Calculated properties

We ran r²SCAN on NiGeTe [No. 31] and found that its computed band gap with SOC is 0.00 eV.

When CuAl4 [No. 87] is calculated with r²SCAN, the formation energy per atom is -0.02 eV/atom.

When C5H9NO2 [No. 19] is calculated with r2SCAN+rVV10, the n(C 2p) per atom summed over filled states is 2.7, the VBM-referenced center of mass of the occupied C 2p partial DOS is -4.99 eV, the n(H 1s) per atom summed over filled states is 0.7, the VBM-referenced center of mass of the occupied H 1s partial DOS is -5.60 eV, the n(O 2p) per atom summed over filled states is 4.6 and the VBM-referenced center of mass of the occupied O 2p partial DOS is -3.14 eV.

We ran r²SCAN on Pt7SnSi2 [No. 139] and found that its DOS at the Fermi level is 0.33 per eV per atom.

When La12Si6Bi [Im-3] is calculated with r²SCAN, the magnetic moment on the lanthanum atom is 0.09 Bohr magnetons and the magnetic moment on the bismuth atom is -0.07 Bohr magnetons.

When CePuO5 [C2/c] is calculated with r²SCAN, the volume is 15.9 Å³ per atom.

We ran r2SCAN+U shifted to the HSE06 gap on Sr2MnGaO5 [No. 46] and found that its n(0) is 1.94, its optical dielectric constant is 3.77, its refractive index at a wavelength of 589 nm is 2.00, its birefringence in the long-wavelength limit is 0.095, its double refraction for 589 nm light is 0.128 and its Vd is 21.

We ran r²SCAN on La6CoSn2 [No. 225] and found that its shortest La–Co bond length is 2.62 Å and its shortest La–Sn bond length is 3.67 Å.

We ran r2SCAN+rVV10 on C5H4BrNO [No. 33] and found that its ⟨V_Bader⟩(C) is 9.8 Å3, its ⟨V_Bader⟩(H) is 5.2 Å3, its ⟨V_Bader⟩(O) is 17.8 Å3, its ⟨V_Bader⟩(N) is 14.3 Å3 and its ⟨V_Bader⟩(Br) is 33.8 Å3.

When Sr2Pd7ZnP3 [No. 119] is calculated with r²SCAN, the G is 44.1 GPa, the Young modulus is 118 GPa, the Poisson's ratio ν is 0.34, the crystal density is 7.88 g/cc, the K is 120 GPa and the AU is 0.35.

We ran r²SCAN on Rh5IrGa6 [Immm] and found that its reflectivity (450 nm) is 47 %, its reflectivity (550 nm) is 47 %, its reflectivity (633 nm) is 44 % and its reflectivity (650 nm) is 44 %.

We ran r2SCAN+rVV10 on La2YSnN [No. 123] and found that its formation energy per atom is -1.17 eV/atom.